Simulation summary

HISS gives PbSe2Sn(1 0 0) in P4/nmm (t_film = 8.7 Å) a calculated minimum direct band gap of 1.383 eV.
SevenNet-0 (machine-learned potential) predicts that Cs2O6PdTe(11-20) in P-3m1 (t_film = 6.4 Å) has a surface energy per unit area of 0.2 J m⁻².
MACE-MPA-0 (machine-learned potential) gives NiRu4Zr5(1 1 0) in P4/mmm (t_film = 4.5 Å) a surface energy per unit area of 1.7 J m⁻².
BEEF-vdW gives Co4FeGa8Ru in P4/mmm an average DOS within approximately ±0.4 eV of the Fermi level of 0.473 states/eV per atom, a near-EF spin polarization of -2.48 % and a largest atomic spin magnetic moment of 0.765 μ_B.
r2SCAN+D3(BJ) predicts that In5TaTi6(0 1 0) in Cmmm (t_film = 13.1 Å) has a surface energy per unit area of 1.7 J m⁻².
r²SCAN predicts that a neutral Mg-on-In antisite in Mg2In3GaO8 in R-3m (56-atom cell) has a total magnetization of the cell of 0.934 μ_B and a largest atomic spin magnetic moment of 0.070 μ_B.
PBEsol+SOC gives the (101) surface of CaMnSb2 in P4/nmm (7.9 Å film) (remark: not the ground state) a surface energy per unit area of 0.6 J m⁻².
rev-vdW-DF2 predicts that a Sn atom occupying a Ta lattice site in 2H-tantalum(IV) sulfide in P63/mmc (1/8 substitution) (remark: doubtful: it includes the strain energy of another functional's geometry) has a substitution energy of 4.7 eV.